Calculations on S(C) in diamond (C) (charge -1, spin 1/2, about C2v symmetry, nucleus: C with 3 C at 1.52 to 1.53 Å and 1 S at 1.79 Å, 1.79 Å from the atom with the most spin, mean of 2 alike) with r2SCAN on HSE06 geometries (remark: probably depends on the cell's size; in a test radical the isotropic part was over 25% off the all-electron value) yield an isotropic ¹³C hyperfine coupling constant of 159 MHz and an anisotropic ¹³C HFC A_aniso (A∥ = A_iso + 2A_aniso) of 7.69 MHz. Calculations on the B(Si)-B(Si) complex in 3C-CSi (space group #216) (3C polytype, charge -1, spin 1/2, about Cs symmetry, nucleus: C with 4 Si at 1.88 to 1.90 Å, 2.96 Å from the atom with the most spin, mean of 2 alike) with DD-PBE0 on HSE06 geometries yield an isotropic ¹³C hyperfine coupling constant of 13.9 MHz, an anisotropic ¹³C HFC A_aniso (A∥ = A_iso + 2A_aniso) of 4.01 MHz and a net spin within the atom's Voronoi cell of 0.036 electrons.